Within DFT (r2SCAN), the (001) surface of tantalum oxide Ta11O2 (space group P1, #1) is found to have an E_surf of 2.45 J/m².

the potassium gallium aluminum telluride KGaAl2Te4 (space group C2/c, #15) was studied in hybrid DFT (HSE06), where its theoretical direct gap E_g^dir equals 2.36 eV and its theoretical band-gap energy (incl. SOC) equals 2.21 eV.

Within r²SCAN+rVV10, ZrSi3S8 (space group P2_1, #4) is found to have a shear modulus of elasticity of 12 GPa and an E of 30 GPa.

LaTeBr (space group Pnma) was studied in r²SCAN+rVV10, where its net magnetic moment μ equals 0.00 μB per atom.